{"formula": "K2Mg(CO3)2", "sg": "R-3m", "xc": "vdW-DF-cx", "elastic stiffness constant C33 [GPa]": 58.4, "elastic stiffness constant C44 [GPa]": 8.5, "elastic stiffness constant C66 [GPa]": 58.1}
{"formula": "chalcopyrite CdSiAs2", "case": "on the r2SCAN+D4 structure", "xc": "DFT-r2SCAN", "optical dielectric constant": 11.3, "observed": "electronic permittivity = 11.6 (in the basal plane)"}